Computed values

In2MnCdCu2O6 [Pm] by r2SCAN+U -> crystal density 6.09 g cm⁻³, energy relative to competing phases 73 meV/atom
α-magnesium sulfate by r2SCAN+rVV10 -> crystal density 3.07 g cm⁻³, energy relative to competing phases -92 meV/atom, cohesive energy (E_coh) 4.89 eV atom⁻¹ [observed: density = 2.96 g/cm³ (orthorhombic); MgSO4 (phase not stated): cohesive energy = 2708.1 kJ/mol (298 K)]
MnGa3As4 [I-42m] by DFT-r2SCAN -> crystal density 5.10 g cm⁻³, energy relative to competing phases 105 meV/atom, cohesive energy (E_coh) 3.25 eV atom⁻¹, DOS(EF) 0.25 per eV per atom
CrMoTi2 [Pmma] by DFT-r2SCAN -> crystal density 6.54 g cm⁻³, energy relative to competing phases 42 meV/atom, cohesive energy (E_coh) 4.65 eV atom⁻¹, DOS(EF) 0.82 per eV per atom
Sn2GeAs4 [C2/m] by r2SCAN+rVV10 -> crystal density 5.41 g cm⁻³, energy relative to competing phases 38 meV/atom, cohesive energy (E_coh) 3.36 eV atom⁻¹
Co2Li2Na2K2O5 [P42/mnm] by r2SCAN+U -> crystal density 3.11 g cm⁻³
Tc3AlCu3YO12 [R-3] by r2SCAN+U -> crystal density 6.41 g cm⁻³, energy relative to competing phases 33 meV/atom
BaMo2O7 [Cmc21] by DFT-r2SCAN -> crystal density 5.05 g cm⁻³, energy relative to competing phases 14 meV/atom, cohesive energy (E_coh) 5.79 eV atom⁻¹
AlSi6 [Pmma] by DFT-r2SCAN -> crystal density 2.33 g cm⁻³, energy relative to competing phases 29 meV/atom, cohesive energy (E_coh) 4.49 eV atom⁻¹, DOS(EF) 0.07 per eV per atom
NaAlTe2 [I-42d] by DFT-r2SCAN -> crystal density 3.74 g cm⁻³, energy relative to competing phases -6 meV/atom, cohesive energy (E_coh) 3.14 eV atom⁻¹
InSc2Ba3LiAs2O5 [I-4m2] by DFT-r2SCAN -> crystal density 5.49 g cm⁻³, energy relative to competing phases -17 meV/atom, cohesive energy (E_coh) 5.32 eV atom⁻¹
Au2Sr3O4 [P4/nmm] by DFT-r2SCAN -> crystal density 6.76 g cm⁻³, energy relative to competing phases 294 meV/atom, cohesive energy (E_coh) 4.43 eV atom⁻¹